First-principles data

CdPbS2 (cadmium lead sulfide) (space group P4/mmm, no. 123) | DFT (LDA) | electronic DOS in a window of about ±0.4 eV centered on the Fermi energy 0.162 states/eV per atom
Ba2NiSi3 (barium nickel silicide) (space group P-62m, no. 189), Sb substitutional on Si (site 1 of 2), substituted fraction x = 1/18 | DFT-PBEsol | electronic DOS in a window of about ±0.4 eV centered on the Fermi energy 0.381 states/eV per atom
LaSc2NO2 (space group P-3m1, no. 164), neutral vacancy on the Sc sublattice, 24-atom host supercell | TASK | electronic DOS in a window of about ±0.4 eV centered on the Fermi energy 0.178 states/eV per atom
TiHfCN (space group Pmm2, no. 25) | optB88-vdW | electronic DOS in a window of about ±0.4 eV centered on the Fermi energy 0.290 states/eV per atom
Au-Ag-Bi compound Au4Ag3Bi (space group Pmma, no. 51), Cd substitutional on Au (site 1 of 2), substituted fraction x = 1/16 | HSE12s | electronic DOS in a window of about ±0.4 eV centered on the Fermi energy 0.241 states/eV per atom
TaCuGe2 (tantalum copper germanide) (space group P4/nmm, no. 129), neutral vacancy on the Ta sublattice, 32-atom host supercell | r2SCAN+SOC | electronic DOS in a window of about ±0.4 eV centered on the Fermi energy 0.252 states/eV per atom
211 MAX phase vanadium aluminum carbide | OFR2 | electronic DOS in a window of about ±0.4 eV centered on the Fermi energy 0.551 states/eV per atom
Sr-Pt-In compound SrPt2In2 (space group P2_1/m, no. 11), La substitutional on Sr, 12.5% La substitution | DFT-PBEsol | electronic DOS in a window of about ±0.4 eV centered on the Fermi energy 0.491 states/eV per atom
Ag3BiSe4 (space group Pmn21), neutral Se vacancy (site 1 of 3), 32-atom cell | DFT-PBEsol (remark: doubtful: the cells may differ in a second way, such as a distortion that only some of them made, so their differences needn't come from the stated change) | electronic DOS in a window of about ±0.4 eV centered on the Fermi energy 0.513 states/eV per atom
CoPd3Si4 (cobalt palladium silicide) (space group Pm, no. 6) | DFT-r2SCAN | electronic DOS in a window of about ±0.4 eV centered on the Fermi energy 0.262 states/eV per atom
V2Se3 (vanadium selenide) (space group P-1, no. 2) | DFT-PBEsol (remark: not the ground state) | electronic DOS in a window of about ±0.4 eV centered on the Fermi energy 0.633 states/eV per atom | spin polarization near the Fermi level 10.77 % | maximum spin magnetic moment on a single atom 1.510 Bohr magnetons
Co-Pd-Ni compound Co2Pd7Ni5 (space group P3m1, no. 156), Mn substitutional on Ni (site 4 of 5), 20% Mn substitution | DFT-HSE06 | electronic DOS in a window of about ±0.4 eV centered on the Fermi energy 0.501 states/eV per atom | spin polarization near the Fermi level -42.57 % | net spin magnetic moment per cell 13.46 Bohr magnetons | maximum spin magnetic moment on a single atom 4.079 Bohr magnetons
D022 vanadium trialuminide (space group I4/mmm, no. 139), Ga substitutional on Al (site 1 of 2), substituted fraction x = 1/27 | DFT-r2SCAN | electronic DOS in a window of about ±0.4 eV centered on the Fermi energy 0.246 states/eV per atom
Sn5Ge11 (space group Cm), P substituting for Sn (site 1 of 5), 1 in 15 | DFT-PBEsol | electronic DOS in a window of about ±0.4 eV centered on the Fermi energy 0.149 states/eV per atom
Sc6Au5Ga (space group C2/m) | r2SCAN+SOC | electronic DOS in a window of about ±0.4 eV centered on the Fermi energy 0.654 states/eV per atom
Ca-Sc-Sn compound CaScSn6 (space group P4/mmm, no. 123), Sr substitutional on Ca, substituted fraction x = 1/4 | DFT-PBEsol | electronic DOS in a window of about ±0.4 eV centered on the Fermi energy 0.465 states/eV per atom
Ta5Nb2Ni6 (space group R-3m) | mBEEF | electronic DOS in a window of about ±0.4 eV centered on the Fermi energy 0.945 states/eV per atom
Pt5NiGeSi2 (space group C2), neutral Si-on-Ge antisite, 36-atom cell | DFT-PBEsol | electronic DOS in a window of about ±0.4 eV centered on the Fermi energy 0.328 states/eV per atom
Hf4SSe3Te4 (space group Pm, no. 6), neutral vacancy on the Hf sublattice (site 2 of 4), 24-atom host supercell | HSE03 (remark: doubtful: the cell, or its vacuum, may be too small for this result) | electronic DOS in a window of about ±0.4 eV centered on the Fermi energy 0.257 states/eV per atom
Ta10Ge5Si (space group I422, no. 97), Ga substitutional on Ge (9-fold site), 20% Ga substitution | DFT-r2SCAN | electronic DOS in a window of about ±0.4 eV centered on the Fermi energy 0.284 states/eV per atom
Pd2AgSe4 (palladium silver selenide) (space group Fd-3m, no. 227), neutral Ag-on-Pd antisite, 56-atom host supercell | MS2 | electronic DOS in a window of about ±0.4 eV centered on the Fermi energy 0.481 states/eV per atom
Heusler MnCo2Si (space group Fm-3m, no. 225) | HISS | electronic DOS in a window of about ±0.4 eV centered on the Fermi energy 0.305 states/eV per atom | maximum spin magnetic moment on a single atom 3.612 Bohr magnetons [lab value: ordered moment = 3.57 μB (Heusler, for Mn)]
Co3Cu3S8 (cobalt copper sulfide) (space group R-3m, no. 166), neutral vacancy on the S sublattice (next to 2 Co and 2 Cu), 28-atom host supercell | SOGGA | electronic DOS in a window of about ±0.4 eV centered on the Fermi energy 0.571 states/eV per atom
Ti4O5 (space group I4/m) | GFN1-xTB (tight binding) | electronic DOS in a window of about ±0.4 eV centered on the Fermi energy 2.185 states/eV per atom
Mn-Fe-Al compound MnFe2Al (space group Fm-3m, no. 225), Ti substitutional on Mn, substituted fraction x = 1/8 | DFT-r2SCAN (remark: not the ground state; doubtful) | electronic DOS in a window of about ±0.4 eV centered on the Fermi energy 0.958 states/eV per atom | spin polarization near the Fermi level -48.38 % | net spin magnetic moment per cell 56.9 Bohr magnetons | maximum spin magnetic moment on a single atom 2.830 Bohr magnetons
Ti-Pt-Pd-Ga compound Ti2PtPdGa2 (space group P-6m2, no. 187), Hg substitutional on Ga (next to 3 Pd, 2 Pt and 6 Ti), 12.5% Hg substitution | HISS | electronic DOS in a window of about ±0.4 eV centered on the Fermi energy 0.437 states/eV per atom
Co-Ni compound Co3Ni5 (space group Pmm2, no. 25) | DFT-PBEsol | electronic DOS in a window of about ±0.4 eV centered on the Fermi energy 1.214 states/eV per atom | spin polarization near the Fermi level -65.53 % | maximum spin magnetic moment on a single atom 1.721 Bohr magnetons
SnSi5 (tin silicide) (space group P3m1, no. 156), B substitutional on Si (site 1 of 10), substituted fraction x = 1/30 | DFT-PBEsol | electronic DOS in a window of about ±0.4 eV centered on the Fermi energy 0.080 states/eV per atom
Ti-Cu-In compound Ti3Cu4In (space group P4/mmm, no. 123), neutral vacancy on the Ti sublattice (site 1 of 3), 32-atom host supercell | r2SCAN+D3(BJ)-ATM | electronic DOS in a window of about ±0.4 eV centered on the Fermi energy 0.651 states/eV per atom | spin polarization near the Fermi level 11.41 % | net spin magnetic moment per cell 8.126 Bohr magnetons | maximum spin magnetic moment on a single atom 1.065 Bohr magnetons
Ir-Zn-Ga compound Ir2ZnGa (space group Fm-3m, no. 225), Cd substitutional on Ga, substituted fraction x = 1/8 | HSE12s | electronic DOS in a window of about ±0.4 eV centered on the Fermi energy 0.223 states/eV per atom
Y-Au-Zn-Ga compound Y2AuZn3Ga4 (space group C222, no. 21) | HISS | electronic DOS in a window of about ±0.4 eV centered on the Fermi energy 0.266 states/eV per atom
YNi3Si3 (yttrium nickel silicide) (space group I4/mmm, no. 139) | DFT (LDA) | electronic DOS in a window of about ±0.4 eV centered on the Fermi energy 0.380 states/eV per atom